Calculated properties

cubic MgZn<sub>7</sub>Se<sub>8</sub> (F-43m, #216), Pt<sub>i</sub>, atomically ordered alloy | r2SCAN meta-GGA (remark: the spin is unsure; a lower state may be missing) | no. of unpaired e⁻ (charge +1): 1 | no. of unpaired e⁻ (charge 0): 0.0 | local magnetic moment on the Pt atom in charge state +1, within its PAW sphere: 0.35 μ_B